{"formula": "Sc3C2Sb", "sg": "P63/mmc", "case": "neutral Sc vacancy (6-fold site), 36-atom cell", "xc": "MS-B86bl", "remark": "doubtful: the average over energy may be far from the value at the Fermi level itself, and can even change the other way", "density of states within about 0.4 eV of the Fermi level [states/eV per atom]": 0.584}
{"formula": "intermetallic W2IrCo", "sg": "No. 123", "case": "neutral antisite Ir on the W sublattice, periodic cell with 32 atoms", "xc": "DFT-r2SCAN", "density of states within about 0.4 eV of the Fermi level [states/eV per atom]": 0.532}
{"formula": "Ti6Fe2Co3Ir", "sg": "I4mm", "xc": "r2SCAN+rVV10", "remark": "doubtful", "density of states within about 0.4 eV of the Fermi level [states/eV per atom]": 0.556, "spin polarisation near the Fermi level [%]": 51.14, "largest spin moment on one atom [μB]": 1.567}
{"formula": "yttrium manganese iridium silicide (Y2MnIr4Si3)", "sg": "No. 115", "case": "La-for-Y substitution, 1 out of 8", "xc": "DFT-PBEsol", "remark": "not the ground state", "density of states within about 0.4 eV of the Fermi level [states/eV per atom]": 0.603, "spin polarisation near the Fermi level [%]": -9.88, "net spin moment of the cell [μB]": 6.249, "largest spin moment on one atom [μB]": 1.739}
{"formula": "Y10In3Te3", "sg": "P-62m", "case": "neutral In-on-Te antisite, 32-atom cell", "xc": "DFT-r2SCAN", "density of states within about 0.4 eV of the Fermi level [states/eV per atom]": 0.719}
{"formula": "InAl3N2P2", "sg": "P3m1", "case": "Ga substituting for Al (site 2 of 3), 1 in 12", "xc": "TM", "density of states within about 0.4 eV of the Fermi level [states/eV per atom]": 0.114}
{"formula": "intermetallic PtAu3", "sg": "No. 25", "case": "Pd-for-Au substitution (site 1 of 3), 1 out of 24", "xc": "DFT-PBEsol", "density of states within about 0.4 eV of the Fermi level [states/eV per atom]": 0.472}
{"formula": "Zr3N2S", "sg": "No. 194", "case": "Br-for-S substitution, 1 out of 6", "xc": "DFT-HSE06", "remark": "doubtful: the cell isn't fully relaxed", "density of states within about 0.4 eV of the Fermi level [states/eV per atom]": 0.233}
{"formula": "intermetallic V2Ru3Ir3", "sg": "No. 187", "case": "Pt-for-Ir substitution, 1 out of 9", "xc": "r2SCAN+SOC", "density of states within about 0.4 eV of the Fermi level [states/eV per atom]": 0.981}
{"formula": "intermetallic Ti8Cd2CuAg", "sg": "No. 25", "xc": "DFT (LDA)", "density of states within about 0.4 eV of the Fermi level [states/eV per atom]": 0.993}
{"formula": "francium rhodium fluoride (FrRhF6)", "sg": "No. 148", "case": "Cl-for-F substitution, 1 out of 18", "xc": "DFT-PBEsol", "remark": "doubtful: the cell isn't fully relaxed", "density of states within about 0.4 eV of the Fermi level [states/eV per atom]": 0.538, "spin polarisation near the Fermi level [%]": -87.69, "net spin moment of the cell [μB]": 6, "largest spin moment on one atom [μB]": 1.032}
{"formula": "intermetallic Cu5Sn", "sg": "No. 216", "xc": "r2SCAN+D3(BJ)-ATM", "density of states within about 0.4 eV of the Fermi level [states/eV per atom]": 0.371}
{"formula": "cobalt silicide (Co3Si)", "sg": "No. 194", "case": "As-for-Si substitution, 1 out of 6", "xc": "DFT-HSE06", "density of states within about 0.4 eV of the Fermi level [states/eV per atom]": 0.521}
{"formula": "intermetallic V3Fe", "sg": "No. 223", "xc": "DFT (LDA)", "density of states within about 0.4 eV of the Fermi level [states/eV per atom]": 0.890}
{"formula": "ZrV9Mo2Si4", "sg": "P1", "case": "far pair", "xc": "DFT (LDA)", "density of states within about 0.4 eV of the Fermi level [states/eV per atom]": 1.096}
{"formula": "Li2OsCl6", "sg": "R-3", "case": "Ni substituting for Li, 1 in 8", "xc": "rVV10", "density of states within about 0.4 eV of the Fermi level [states/eV per atom]": 0.451, "spin polarisation near the Fermi level [%]": -79.10, "net spin moment of the cell [μB]": 9, "largest spin moment on one atom [μB]": 1.446}
{"formula": "yttrium niobium nitride (YNbN2)", "sg": "No. 62", "xc": "r2SCAN+SOC", "density of states within about 0.4 eV of the Fermi level [states/eV per atom]": 0.259}
{"formula": "intermetallic Hf3Zr3In", "sg": "No. 176", "case": "Pb-for-In substitution, 1 out of 4", "xc": "DFT-r2SCAN", "density of states within about 0.4 eV of the Fermi level [states/eV per atom]": 0.943}
{"formula": "In6GaN2As5", "sg": "R3m", "xc": "HISS", "density of states within about 0.4 eV of the Fermi level [states/eV per atom]": 0.054}
{"formula": "Sr2IrAuC", "sg": "P4/mmm", "case": "P substituting for C, 1 in 6", "xc": "DFT-r2SCAN", "density of states within about 0.4 eV of the Fermi level [states/eV per atom]": 0.336}
{"formula": "intermetallic Rh3Al", "sg": "No. 127", "case": "neutral Rh vacancy defect (13-fold site), periodic cell with 32 atoms", "xc": "DFT-r2SCAN", "density of states within about 0.4 eV of the Fermi level [states/eV per atom]": 0.841}
{"formula": "intermetallic Ir3Ni5", "sg": "No. 65", "case": "neutral Ir vacancy defect (next to 2 Ir and 10 Ni), periodic cell with 32 atoms", "xc": "DFT-PBEsol", "density of states within about 0.4 eV of the Fermi level [states/eV per atom]": 1.594}
{"formula": "A15 V3Sb", "xc": "vdW-DF-cx", "density of states within about 0.4 eV of the Fermi level [states/eV per atom]": 0.871}
{"formula": "intermetallic NbMo11Al4", "sg": "No. 38", "case": "Ga-for-Al substitution (next to 11 Mo and 1 Nb), 1 out of 8", "xc": "DFT-r2SCAN", "density of states within about 0.4 eV of the Fermi level [states/eV per atom]": 0.397}
{"formula": "Pt2CuAl", "sg": "P4/mmm", "xc": "DFT-HSE06", "density of states within about 0.4 eV of the Fermi level [states/eV per atom]": 0.164}
{"formula": "intermetallic La2Zn5Al3", "sg": "No. 115", "case": "neutral Al vacancy defect (4-fold site), periodic cell with 40 atoms", "xc": "DFT (LDA)", "density of states within about 0.4 eV of the Fermi level [states/eV per atom]": 0.504}
{"formula": "intermetallic MgHfBi", "sg": "No. 139", "case": "Ti-for-Hf substitution, 1 out of 10", "xc": "DFT (LDA)", "density of states within about 0.4 eV of the Fermi level [states/eV per atom]": 0.472}
{"formula": "NbMo3S8", "case": "sheet", "xc": "GFN1-xTB (tight binding)", "density of states within about 0.4 eV of the Fermi level [states/eV per atom]": 0.530}
{"formula": "CaPtSiGe2", "sg": "No. 107", "case": "La-for-Ca substitution, doped with 20% lanthanum", "xc": "DFT-PBEsol", "density of states within about 0.4 eV of the Fermi level [states/eV per atom]": 0.314}
{"formula": "intermetallic NbSn5", "sg": "No. 51", "case": "neutral O at an interstitial site, periodic cell with 24 atoms", "xc": "DFT-HSE06", "density of states within about 0.4 eV of the Fermi level [states/eV per atom]": 0.359}
{"formula": "titanium chromium gallium sulfide (Ti2Cr2GaS8)", "sg": "No. 44", "case": "Se-for-S substitution (next to 2 Cr, 1 Ga and 1 Ti), 1 out of 16", "xc": "DFT-r2SCAN", "density of states within about 0.4 eV of the Fermi level [states/eV per atom]": 0.115, "spin polarisation near the Fermi level [%]": 64.69, "net spin moment of the cell [μB]": 13.92, "largest spin moment on one atom [μB]": 2.803}
{"formula": "ZrNb2Si2C5", "sg": "No. 156", "xc": "r2SCAN-L", "density of states within about 0.4 eV of the Fermi level [states/eV per atom]": 0.291}